Q: What does DFT (r2SCAN) give for AuRh₅Ti₆ (Immm)?
A: The logarithmic volume derivative of the magnetic moment is 1.86 and the B is 195 GPa.

Q: What does DFT (r2SCAN) give for V3Co5 (Cmmm)?
A: The logarithmic volume derivative of the magnetic moment is 4.51 and the B is 208 GPa.

Task: estimate the DFT (r2SCAN) result for RhLa₂Si₂ (C2/m).
Answer: logarithmic volume derivative of the magnetic moment 1.29 and B 72.8 GPa

Q: What does DFT (r2SCAN) give for CsCl-type GdAl (Pm-3m)?
A: The logarithmic volume derivative of the magnetic moment is 0.08 and the B is 62.7 GPa.

Task: estimate the r2SCAN+rVV10 result for CoSr₂N (P4/mmm).
Answer: logarithmic volume derivative of the magnetic moment 1.48 and B 52.8 GPa

Q: What does DFT (r2SCAN) give for V2Cu (P21/m)?
A: The logarithmic volume derivative of the magnetic moment is 4.09 and the B is 160 GPa.

Task: estimate the DFT (r2SCAN) result for Ni₃CoSc₂Si₄ (P-4m2).
Answer: logarithmic volume derivative of the magnetic moment 4.53 and B 157 GPa

Q: What does DFT (r2SCAN) give for Ga₂Ir₄FeMg (P4/mmm)?
A: The logarithmic volume derivative of the magnetic moment is 0.29 and the B is 230 GPa.

Task: estimate the DFT (r2SCAN) result for Ti₂MnSe₂S₂ (C2/m).
Answer: logarithmic volume derivative of the magnetic moment 0.63 and B 62.8 GPa

Task: estimate the DFT (r2SCAN) result for CoSrSi₂ (R-3m).
Answer: logarithmic volume derivative of the magnetic moment 1.35 and B 86.6 GPa

Task: estimate the r2SCAN+U result for BaErMn2O5 (P4/nmm) (remark: 4f moments left out).
Answer: logarithmic volume derivative of the magnetic moment 0.08 and B 124 GPa

Q: What does r2SCAN+U give for PtNiGeO₆ (P-31c)?
A: The logarithmic volume derivative of the magnetic moment is 0.00 and the B is 152 GPa.

Q: What does DFT (r2SCAN) give for Ir₉CoFe₂ (P4/mmm)?
A: The logarithmic volume derivative of the magnetic moment is 0.86 and the B is 309 GPa.

Task: estimate the DFT (r2SCAN) result for ZnV₂N (P6₃/mmc).
Answer: logarithmic volume derivative of the magnetic moment 3.72 and B 169 GPa

Task: estimate the DFT (r2SCAN) result for ordered MnNi₂Ga₀.₅Al₀.₅ (P4/mmm).
Answer: logarithmic volume derivative of the magnetic moment 0.45 and B 167 GPa

Q: What does DFT (r2SCAN) give for CuIr₄Y₅ (P4/mmm)?
A: The logarithmic volume derivative of the magnetic moment is 16.6 and the B is 114 GPa.